{"formula": "H_i close to the Ge(111)–GeO2 boundary", "case": "site in a-GeO2 at 1.2 Å from interface no. 1, coordinated by 1 O in the +1 state and by 1 O in the -1 state", "xc": "TASK", "remark": "one site in one model; shallow levels aren't counted; the H stays a proton, with its electrons on the stack's own atoms", "ground-state charge state in the p-type limit (E_F at the Ge VBM) [e]": 1, "q(E_F = E_C), Ge [e]": -1}